formula & case & theory & remark & stable charge with the Fermi level at the VBM of InP [e] & stable charge with the Fermi level at the CBM of InP [e] \\
\hline
indium dangling bond with two P neighbours and one O neighbour plus an added Cl atom, near a HfO2/InP(001) (In-terminated) interface & depth 1.0 Å in InP from interface 2, between its lower cation-terminated (001) face and HfO2 & HISS & one site in one model; shallow levels aren't counted; a lower structure may be missing; the passivant also bonds to other atoms & 2 & 0.00 \\